When a neutral vacant I site (Va_I) (next to 2 Ca and 1 Cd) in Ca2CdI6 [C2/m, No. 12] (cell size N_atoms = 27) is calculated with DFT (LDA) (remark: doubtful), the net spin moment of the cell is 0.498 μB and the largest spin moment on one atom is 0.103 μB.
We ran MS-B86bl on Ag5Pd [Cmmm, No. 65] and found that its density of states within about 0.4 eV of the Fermi level is 0.277 states/eV per atom.
When VFeP [Pnma] is calculated with DFT-r2SCAN, the volume is 11.2 Å³/atom.
When 1T-PdSe2 is calculated with rVV10, the density of states within about 0.4 eV of the Fermi level is 0.433 states/eV per atom.
We ran DFT-HSE06 on the (001) surface plane of BiSc3Te2 [Immm, No. 71] (t_film = 18.6 Å) and found that its computed band gap is 0.00 eV.
We ran optB88-vdW on Cd substituting for Ga (Cd_Ga) in Al3Ba5Ga2Sn [P-6m2, No. 187] (25% Cd doping) and found that its density of states within about 0.4 eV of the Fermi level is 0.456 states/eV per atom.
We ran DFT-HSE06 on S substituting for N (S_N) (site 1 of 6) in Al3In5N8 [Pm, No. 6] (1 of 16 replaced) and found that its substitution energy is 1.21 eV.
When Sb3Sc4Se [Pmm2, No. 25] is calculated with DFT-HSE06, the density of states within about 0.4 eV of the Fermi level is 0.311 states/eV per atom.
When the (100) surface plane of NiPtRhW [I-4m2, No. 119] (t_film = 5.7 Å) is calculated with DFT-PBEsol, the computed band gap is 0.00 eV.
When the (001) surface of K2IrO4 [C2/m] (11.6 Å film) is calculated with r2SCAN+D3(BJ) (remark: doubtful: it includes the strain energy of another functional's geometry), the surface energy is 0.57 J/m2.
We ran HSE12 on an ultrathin sheet of Br3Sc [R-3, No. 148] (3-layer-thick film) and found that its ionization energy is 8.26 eV.
When Sc substituting for Y (14-fold site) in MgY4Zn2Al [R-3m] (1 in 16) is calculated with DFT-HSE06 (remark: doubtful: it includes the strain energy of another functional's geometry), the substitution energy is 0.22 eV.
When the (11-20) surface of Ru3Ir2Ni [P3m1] (4.0 Å film) is calculated with DFT-HSE06, the work function is 4.41 eV.
When the (010) surface plane of O4SrW [P2/c, No. 13] (t_film = 5.8 Å) is calculated with DFT-PBEsol, the surface energy is 0.44 J/m2.
When Zr3TaS8 [R-3m] is calculated with r2SCAN+D3(BJ), the density of states within about 0.4 eV of the Fermi level is 0.305 states/eV per atom.
We ran PET-MAD-S 1.6 (machine-learned potential) on Rb substituting for Ra (Rb_Ra) (5-fold site) in Bi2CaRa2 [Cc, No. 9] (1 of 12 replaced) and found that its substitution energy is 0.80 eV.